First-principles data

ωB97X-D3(BJ) run on reactant complex of the gas-phase protolysis Pt(CH3)(cod)F + HF → Pt(cod)F2 + CH4, singlet; cod: 1,5-cyclooctadiene finished: Pt-C bond length (bond that breaks during the reaction) = 2.03 Å, platinum-carbon bond order from Mayer analysis for the bond that the reaction breaks = 0.94, H-F bond length (bond that breaks during the reaction) = 0.97 Å, hydrogen-fluorine bond order from Mayer analysis for the bond that the reaction breaks = 0.84, d(Pt–F) for the bond formed by the reaction = 3.72 Å, Pt-F Mayer bond order (bond formed by the reaction) = 0.00
harmonic transition-state theory on RPBE//rev-vdW-DF2 run on the reaction Rh(acac)(cod)* → Rh(cyclo[CCH2CH2CHCHCH2CH2CH])(acac)* + H* on Rh(211) precovered with 7.9 NH per nm², 1.78 nm² cell, acac: acetylacetonate, cod: 1,5-cyclooctadiene (remark: the surface itself rearranges; the layer rearranges into a higher form than its reference, and a lower one may exist; may be too fast, as any rise to the separated fragments isn't counted; the reactant is unbound in this method, so this means little) finished: decadic logarithm of the forward rate coefficient in s⁻¹ at 200 °C = -7.8, decadic logarithm of the forward rate coefficient in s⁻¹ at 300 °C = -4.2, decadic logarithm of the forward rate coefficient in s⁻¹ at 400 °C = -1.7
ωB97M(2) with measured sublimation enthalpies and rev-vdW-DF2's formation energy of the solid run on the reaction 5 TiCpCl3(g) + 21 SiH3Cl(g) → Ti5Si3(s) + 5 CpH(g) + 18 SiH2Cl2(g) + 11 H2(g) (remark: the same calculation in ωB97M-V missed its lab check) finished: enthalpy change of the reaction at 298 K = 3.11 eV
RPBE//rev-vdW-DF2 run on atomic Cl coadsorbed with a pre-existing I adlayer (6.1 atoms nm⁻²) on Si-terminated NiSi2(111), 1.15 nm² cell (remark: the same calculation in rev-vdW-DF2 missed its lab check on clean surfaces) finished: adsorption energy (negative values indicate binding) = -2.66 eV, adsorption energy relative to that on the clean surface (positive = destabilized) = 0.56 eV
r²SCAN run on bixbyite In2O3, substitutional N on the O site neighboring substitutional Ti on the In site, charge 0, C1 symmetry, local vibrational mode: the highest of 3, mainly a stretch of Ti-N (remark: the structure may be metastable in r2SCAN) finished: kinetic energy distribution (KED) fraction for the N atom in the defect = 0.76, fraction of the mode's kinetic energy on a Ti atom 1.85 Å from the defect's N atom = 0.09, fractional contribution to the kinetic energy of the mode from one oxygen atom located 2.73 Å from the defect nitrogen = 0.03, displacement angle θ relative to ⟨111⟩ (defect N) = 15 degrees
r2SCAN+rVV10 run on freestanding (101)-oriented tetragonal HfO2 (P42/nmc) thin film with a thickness of 5 cation layers, indexed on a 3.6 × 3.6 × 5.2 Å cell, with 6 H2O taken up on each face per 45 Å² cell (remark: not checked against measurements; the bare film is only metastable; some molecules are loosely bound and turn easily; sensitive to the arrangement of H) finished: shift in bulk-based ionization potential from the bare-slab value (averaged over both surfaces) = -2.04 eV
r2SCAN molecular dynamics run on AlSb (No. 216), Sb recoil, bonded to 4 Al, 144-atom cell at 0 K, kicked along [-0.08 -1 -0.75], 33° from pointing at a bonded neighbour, on a line that passes 0.7 Å from the Sb atom 4.3 Å ahead finished: maximum kinetic energy of any atom other than the PKA at a recoil energy of 6.91 eV = 1.4 eV, maximum kinetic energy of any atom other than the PKA at a recoil energy of 8.29 eV = 1.7 eV, maximum kinetic energy of any atom other than the PKA at a recoil energy of 9.95 eV = 2.0 eV, maximum kinetic energy of any atom other than the PKA at a recoil energy of 11.9 eV = 2.4 eV, maximum kinetic energy of any atom other than the PKA at a recoil energy of 14.3 eV = 2.8 eV, maximum kinetic energy of any atom other than the PKA at a recoil energy of 17.2 eV = 3.8 eV
r2SCAN+rVV10 run on bare InP(110) following oxygen adsorption, 12.2 × 10¹⁴ cm⁻² O added, reaction O(g) → O(surface), 1.47 nm² cell (remark: this method missed its lab check on metals; a rebuilt layer, which a real surface needn't reach) finished: cumulative average reaction energy up to this coverage, starting from zero = -5.96 eV